Computed values

According to PET-OMat-S (machine-learned potential), the neutral point defect Ni_Zn in Ni6Zn2C [Fm-3m, #225] (36-atom supercell, referenced to the pure elements) has a ΔEf of 1.19 eV.
At the r²SCAN+rVV10 level, the point defect Au_Pt (11-fold site) in Pt2Ge [P31m, #157] (1 of 18 replaced) shows an electronic density of states near the Fermi level (within about 0.4 eV) of 0.159 states/eV per atom.
At the TASK level, the Heusler DyAg2In (110) surface (thickness t = 4.9 Å) shows a computed Eg of 0.00 eV.
At the SevenNet-l3i5+D3(BJ) (machine-learned potential) level, the neutral point defect F_i in YScGa2N4 [P2/m, #10] (32-atom supercell, referenced to the pure elements) shows a ΔEf of -1.38 eV.
At the DFT-HSE06 level, Sn substituting for Sb (next to 5 In and 1 Sb) in In3AsSb2 [C2/m] (1 in 8) shows an electronic density of states near the Fermi level (within about 0.4 eV) of 0.304 states/eV per atom.
According to TM, Ba2IrO4 [I4/mmm, #139] (remark: doubtful: it includes the strain energy of another functional's geometry) has an E_form of -2.04 eV atom⁻¹.
At the DFT-HSE06 level, Co2Pt3Cu [P4/mmm] (remark: doubtful: it includes the strain energy of another functional's geometry) shows an E_form of -0.36 eV atom⁻¹.
According to DFT-PBEsol, the (10-10) surface of Ca6NiSb2 [P-62m] (7.1 Å film) has a work function of 2.88 eV.
At the PBEsol+DMFT level, Ti2FeIn [P4/mmm, #123] shows a computed Eg of 0.00 eV.
According to DFT-HSE06, a vanadium substitutional on Nb in Na2NbF6 [P4_2/mnm, #136] (1 of 4 replaced) has an electronic density of states near the Fermi level (within about 0.4 eV) of 0.176 states/eV per atom, a spin polarization near EF of 100 %, a net spin magnetization integrated over the cell of 4 μ_B and a maximum local spin moment of 1.627 μ_B.
At the DFT-r2SCAN level, NbSeI [F-43m] shows an electronic density of states near the Fermi level (within about 0.4 eV) of 0.676 states/eV per atom.
According to DFT-r2SCAN, spinel copper cobaltite has a cell length a of 8.029 Å. As measured, CuCo2O4 (Fd-3m) has a = 8.055 Å (cubic).
At the DFT-HSE06 level, LaPbO2Cl [P2_1/m, #11] shows a volume per atom of 22.9 Å³/atom.
According to MS-B86bl, Lu substituting for Y in YCu4 [I4/mmm] (25% Lu) has an electronic density of states near the Fermi level (within about 0.4 eV) of 0.438 states/eV per atom.
At the HSE12 level, the (100) surface of SrBe2N2 [I4/mcm] (5.6 Å film) shows a computed Eg of 2.61 eV.
According to DFT-HSE06, Mg3Y3Rh2Zn [P-62m, #189] has a computed Eg of 0.00 eV.